At the MS-B86bl level, the titanium germanide TiGe [Cmcm] shows a ΔHf of -0.65 eV atom⁻¹. According to DFT-PBEsol, SrGaB2S2O4 [P-1] has a ΔHf of -1.84 eV atom⁻¹. At the DFT (LDA) level, Ba2Sc2Ag2S4TeSe [Amm2] (remark: doubtful: it includes the strain energy of another functional's geometry) shows a ΔHf of -1.48 eV atom⁻¹. At the revTPSS level, the yttrium chromium silicide YCrSi [P4/nmm] (remark: not the ground state; doubtful: it includes the strain energy of another functional's geometry) shows a ΔHf of -0.45 eV atom⁻¹. According to SCAN+rVV10, Sr3AsSb [Pmmn] has a ΔHf of -1.22 eV atom⁻¹. According to DFT (LDA), MgPt2Al intermetallic [P4/mmm] has a ΔHf of -0.97 eV atom⁻¹. According to vdW-DF-C09, Cs4Li4PoTe3 [I4mm] has a ΔHf of -1.19 eV atom⁻¹. At the rVV10 level, GeTe2 [P63mc] shows a ΔHf of 0.05 eV atom⁻¹. At the DFT-PBEsol level, LaZnGa [Imm2] shows a ΔHf of -0.55 eV atom⁻¹. According to DFT (r2SCAN), Mg2SiTe2Se2 [Fmm2] has a ΔHf of -0.82 eV atom⁻¹. According to DFT (r2SCAN), K3Ag3Bi2 [R-3m] has a ΔHf of -0.34 eV atom⁻¹. According to SevenNet-0 (machine-learned potential), ZrTaFe2 [P4/mmm] has a ΔHf of -0.22 eV atom⁻¹. At the MACE-MPA-0 (machine-learned potential) level, the potassium tantalum niobium oxide K2TaNbO6 [Imm2] shows a ΔHf of -2.71 eV atom⁻¹. According to DFT (LDA), the cesium lead zinc fluoride Cs2PbZnF6 [Fm-3m] has a ΔHf of -2.71 eV atom⁻¹. At the hybrid DFT (HSE06) level, the scandium indium silver selenide Sc3In2AgSe8 [R3m] shows a ΔHf of -1.30 eV atom⁻¹. According to hybrid DFT (HSE06), the barium yttrium palladium phosphide BaYPd2P2 [P-3m1] has a ΔHf of -1.32 eV atom⁻¹. According to DFT (LDA), MgCd3SeTe3 [P3m1] has a ΔHf of -0.50 eV atom⁻¹. According to BEEF-vdW, BaAgZnAl2 intermetallic [Imm2] has a ΔHf of -0.22 eV atom⁻¹. According to optB88-vdW, the calcium iridium carbide CaIr2C2 [Fddd] has a ΔHf of 0.01 eV atom⁻¹. According to DFT-PBEsol, Mg4Rh3Ir intermetallic [R-3m] has a ΔHf of -0.33 eV atom⁻¹. According to DFT-PBEsol, Na2InAsI6 [R3] has a ΔHf of -0.82 eV atom⁻¹. At the PBEsol+D3(BJ) level, the rubidium sodium zinc sulfide RbNaZnS2 [C2/c] (remark: doubtful: it includes the strain energy of another functional's geometry) shows a ΔHf of -1.17 eV atom⁻¹. According to DFT (LDA), the rubidium lithium oxide RbLiO [F-43m] has a ΔHf of -1.11 eV atom⁻¹. At the DFT (LDA) level, AgInGa4Te2S2Se4 [P2] shows a ΔHf of -0.47 eV atom⁻¹.